Calculated properties

With r2SCAN meta-GGA, we obtain for BaRuSbO6 [P312, No. 149] an O c-axis RMS displacement at 298 K of 0.099 Å and an O RMS displacement ⊥ c at 298 K of 0.091 Å. Calculations on O on N's site in Al17O21N3 [P1] (site 1a at 0.86 0.09 0.84, in the growth that favours it most) with r2SCAN with HSE06 band edges (remark: further charges may be stable) yield a formation energy ΔE_f with the Fermi level at the center of the bandgap of -1.16 eV. Calculations on Nb2AuIn [I4/mmm] with r2SCAN meta-GGA yield an electric field gradient V_zz at Au of -25.7 ×10²¹ V/m² and a (V_xx − V_yy)/V_zz at the Au site of 0.00. With r2SCAN meta-GGA, we obtain for CaPt2Au10 [Fmmm, No. 69] an electric field gradient V_zz at Pt of -17.3 ×10²¹ V/m² and a (V_xx − V_yy)/V_zz at the Pt site of 0.33. Calculations on rutile-type manganese(II) fluoride with r2SCAN+SOC yield an orbital contribution to the Mn magnetic moment with spins oriented along the c axis of 0.002 Bohr magnetons and an orbital moment of Mn for a-axis magnetisation of 0.002 Bohr magnetons. Calculations on ErAu [Pm-3m, No. 221] with PBE0 yield a ΔH_f of -0.9 eV atom⁻¹. With r2SCAN+SOC, we obtain for MnPt6Zn [P4/mmm, No. 123] an orbital contribution to the Mn magnetic moment with spins oriented along the c axis of 0.024 Bohr magnetons and an orbital moment of Mn for a-axis magnetisation of 0.030 Bohr magnetons. With r2SCAN with HSE06 band edges, we obtain for a substitutional La impurity at the Ba site in Ba4Nb2O9 [P63/m, No. 176] (2b position, fractional coordinates 0, 0, 0, optimal growth conditions for forming the defect) a ΔE_f(q = +1) with the Fermi energy at the VBM of -3.29 eV, a ΔE_f(q = 0) with the Fermi energy at the VBM of 1.09 eV, a ΔE_f(q = -1) with the Fermi energy at the VBM of 5.79 eV and a ΔE_f(q = -2) with the Fermi energy at the VBM of 10.29 eV.